At the r²SCAN level, ordered Hf0.4Ti0.6N [R-3m] shows a DOS within ~0.2 eV of EF of 0.403 states/eV per atom. At the GGA-PBEsol level, Ni3Sn2Sb2 [C2/m] (+2% biaxial strain in the (001) plane) shows a DOS within ~0.2 eV of EF of 0.468 states/eV per atom. According to GGA-PBEsol, NiAs-type CrTe has a DOS within ~0.2 eV of EF of 0.730 states/eV per atom, a spin polarization around the Fermi energy of 43.20 % and a largest local spin magnetic moment μ_spin of 3.167 Bohr magnetons. As measured, it has an ordered moment of 2.45 μB (NiAs type, for Cr). At the r²SCAN level, WC-type CTa shows a DOS within ~0.2 eV of EF of 0.788 states/eV per atom and a Fermi velocity averaged over the Fermi surface of 3.827 10⁵ m/s. At the r²SCAN level, the bismuth ruthenium aluminum oxide Bi2RuAlO6 [P4/mmm] (with the lattice vectors of Bi2RuFeO6) shows a DOS within ~0.2 eV of EF of 0.380 states/eV per atom. According to WC, intermetallic TaW [Cmmm] (ε_biax = +2.4% in the (001) plane, all other strains zero) has a DOS within ~0.2 eV of EF of 0.752 states/eV per atom and a Fermi velocity averaged over the Fermi surface of 6.344 10⁵ m/s. According to GGA-PBEsol, the zirconium tantalum carbide ZrTaC2 [P4/mmm] has a DOS within ~0.2 eV of EF of 0.283 states/eV per atom and a Fermi velocity averaged over the Fermi surface of 7.521 10⁵ m/s. At the GGA-PBEsol level, hexagonal close-packed Ir shows a DOS within ~0.2 eV of EF of 1.165 states/eV per atom and a Fermi velocity averaged over the Fermi surface of 5.458 10⁵ m/s. At the revPBE level, Ru3Si [Fm-3m] (on the lattice of Fe3Si) shows a DOS within ~0.2 eV of EF of 1.267 states/eV per atom and a Fermi velocity averaged over the Fermi surface of 2.582 10⁵ m/s. According to GGA-PBE, a sheet of molybdenum rhenium selenide MoReSe4 (with the lattice vectors of MoReS4) has a DOS within ~0.2 eV of EF of 0.370 states/eV per atom. According to GGA-PBEsol, the strontium indium vanadium oxide Sr2InVO6 [P4/mmm] (with the lattice vectors of Ba2InVO6) has a DOS within ~0.2 eV of EF of 0.087 states/eV per atom. According to GGA-PBE, the palladium platinum silicide PdPt3Si4 [I4mm] has a DOS within ~0.2 eV of EF of 0.158 states/eV per atom. According to GGA-PBEsol, L21 Au2InTm has a DOS within ~0.2 eV of EF of 2.531 states/eV per atom, a Fermi velocity averaged over the Fermi surface of 1.666 10⁵ m/s, a spin polarization around the Fermi energy of -82.32 %, a shear modulus (VRH average) of 22.29 GPa, a VRH-averaged elastic modulus E of 61.86 GPa and a stiffness matrix element C11 of 109.5 GPa. At the r2SCAN+rVV10 level, the zinc oxide ZnO [P4_2/mmc] (remark: doubtful) shows a DOS within ~0.2 eV of EF of 0.024 states/eV per atom. According to GGA-PBE, the hafnium zirconium niobium nitride HfZr2Nb2N5 [R3m] (under uniaxial strain of +0.5% in the [0001] direction) has a DOS within ~0.2 eV of EF of 0.361 states/eV per atom, an E_strain of 0.226 meV per atom and a uniaxial tensile stress (negative in compression) of 1.439 GPa. At the SCAN level, intermetallic W2CuAl5 [P4/mmm] (remark: doubtful) shows a DOS within ~0.2 eV of EF of 0.096 states/eV per atom. At the GGA-PBE level, ordered W0.5Mo0.5N [P3m1] (under uniaxial strain of +1% in the [11-20] direction) shows a DOS within ~0.2 eV of EF of 0.683 states/eV per atom, an E_strain of 0.782 meV per atom and a uniaxial tensile stress (negative in compression) of 2.142 GPa. At the PW91 level, HfMo3N4 [P-3m1] (+6.75% shear strain between [1-100] and [0001]) shows a DOS within ~0.2 eV of EF of 0.374 states/eV per atom. At the PBEsol+D3 level, CSi [P6_3/mmc] shows a DOS within ~0.2 eV of EF of 0.119 states/eV per atom. According to LDA, AlC2GeHf4 [P-6m2] has a DOS within ~0.2 eV of EF of 0.356 states/eV per atom. According to PW91, a sheet of vanadium tin selenide VSnSe4 (in-plane εxx = εyy = +1.5%) has a DOS within ~0.2 eV of EF of 0.544 states/eV per atom, a spin polarization around the Fermi energy of 64.87 %, a largest local spin magnetic moment μ_spin of 1.255 Bohr magnetons, an E_strain of 4.288 meV per atom and an average in-plane stress σ2D (+ tensile, − compressive) of 1.045 N/m. At the AM05 level, ε-Fe (under uniaxial strain of +3% in the [11-20] direction) (remark: doubtful) shows a DOS within ~0.2 eV of EF of 1.270 states/eV per atom and a Fermi velocity averaged over the Fermi surface of 3.525 10⁵ m/s. At the GGA-PBE level, intermetallic MnNiAgAl [P4mm] shows a DOS within ~0.2 eV of EF of 0.540 states/eV per atom, a Fermi velocity averaged over the Fermi surface of 3.883 10⁵ m/s, a spin polarization around the Fermi energy of -26.01 % and a largest local spin magnetic moment μ_spin of 2.963 Bohr magnetons. According to GGA-PBEsol, the hafnium titanium vanadium nitride HfTiVN3 [P3m1] (biaxially strained by +1.6% in the (11-20) plane) (remark: doubtful) has a DOS within ~0.2 eV of EF of 0.528 states/eV per atom.